Computed values

formula, case, method, remark, ¹⁷O quadrupole coupling constant (C_Q) [MHz]
a-InGaZnO₄ at a low density of 5.24 g/cm³, "O atom (bonded to 1 In, 1 Ga and 2 Zn; to 1 In, 1 Ga and 1 Zn without the defect; 3.48 Å from the defect) at interstitial H (charge -1; as a hydroxyl; nearest metals Zn at 2.7 Å, In at 2.7 Å, Ga at 3.0 Å, Ga at 3.1 Å and In at 3.2 Å)", HSE06 on r2SCAN geometries, "such values missed their lab check; a learned potential made the glass; metals trap two of the electrons, and in HSE06 such forms are almost never as stable as charge +1; includes a lasting rearrangement of the glass", 3.31